(010)-oriented orthorhombic AgSn4 surface (Ccce, #68) by DFT (r2SCAN) -> surface energy per unit area 0.3 J m⁻²
(01-12)-oriented rhombohedral Ta4Ru surface (R-3m, #166) by DFT (r2SCAN) -> surface energy per unit area 2.9 J m⁻²
(100)-oriented orthorhombic La2ZrO5 surface (Pnma, #62) by DFT (r2SCAN) -> surface energy per unit area 1.0 J m⁻²
(10-2)-oriented monoclinic MnFeSi2 surface (P2_1, #4) by DFT (r2SCAN) -> surface energy per unit area 1.9 J m⁻²